DFT results

## SnPtS2Te2 (Imm2), Sb substituting for Te (next to 2 Pt and 1 Sn), 1 in 8
HSE03 results
average DOS within approximately ±0.4 eV of the Fermi level: 0.170 states/eV per atom